Calculated properties

Calculations on a regular Si-O bond near the interface of SiO2 on Si0.5Ge0.5(001) strained to Si (0.8 Å into the amorphous SiO2 from interface 1, total charge 0, reaction: Si-O + HF → Si-F + H-O) with RPBE (remark: one path at one site in one model; an end point may not be fully relaxed; not checked against measurements) yield an energy of the initial state relative to the neutral site alone and HF in the gas of 0.38 eV, an energy of the transition state relative to the neutral site alone and HF in the gas of 2.00 eV and an energy of the final state relative to the neutral site alone and HF in the gas of 1.68 eV.